DFT results

HSE06 (partly with r2SCAN force constants) + T-matrix and Boltzmann transport gives a Ge atom occupying a Si lattice site in 4H-silicon carbide (4H polytype, hexagonal (h) Si site, neutral, 1e20 defects/cm³, 300 K, relaxation-time approximation) (remark: the same calculation in r2SCAN missed its lab check) a phonon frequency at 50% thermal conductivity accumulation of 3.0 THz and a phonon mean-free-path threshold below which 50% of heat conduction occurs of 1200 nm.